Task: estimate the r²SCAN result for UNiNaS4 (P2_1/m).
Answer: magnetic moment 0.0 μ_B/atom

Task: estimate the r²SCAN result for In5Au2Sr4 (P2/m).
Answer: Fermi-level density of states 0.48 per eV per atom

Task: estimate the r²SCAN result for PtNiSc2Sb2 (Pm).
Answer: mean Bader basin volume V_Bader of Sc 11.3 Å³, mean Bader basin volume V_Bader of Ni 17.2 Å³, mean Bader basin volume V_Bader of Pt 25.8 Å³ and mean Bader basin volume V_Bader of Sb 27.5 Å³

Q: What does r²SCAN give for PtHo (Pnma)?
A: The volume is 21 Å³/atom.

Q: What does r²SCAN give for GaPd2Y (R-3m)?
A: The perceptual lightness L* is 76, the color coordinate a* is 3, the CIE 1976 b* coordinate is 11 and the chroma C* is 11.

Task: estimate the r²SCAN result for Au2Sr2Ba3 (C2/m).
Answer: stiffness matrix element C46 -0.6 GPa

Task: estimate the r2SCAN with spin–orbit coupling result for Pt5Fe2Mn (Cmmm).
Answer: magnetocrystalline anisotropy K 3.78 MJ/m³ and E_MCA 0.91 meV per magnetic atom

Q: What does r²SCAN give for Zr3PN (Cmcm)?
A: The optical dielectric constant (real part, 633 nm) is -1.6 and the imaginary part of the dielectric constant at a wavelength of 633 nm is 20.

Q: What does r2SCAN+rVV10 give for IrLa2Cl (R-3m)?
A: The ρ × λ (worst axis) is 181 ×10⁻¹⁶ Ω m².

Q: What does r²SCAN give for Al4ZnSr2Si3 (P-4m2)?
A: The mean imaginary part of the interband dielectric function from 800 to 2500 nm is 25.

Q: What does HSE06 give for AgCaSrSb (F-43m)?
A: The computed band-gap energy is 0.2 eV.

Task: estimate the r²SCAN result for SnAl4Zn3Ba2 (P-4m2).
Answer: ρ × λ (worst axis) 37.4 ×10⁻¹⁶ Ω m²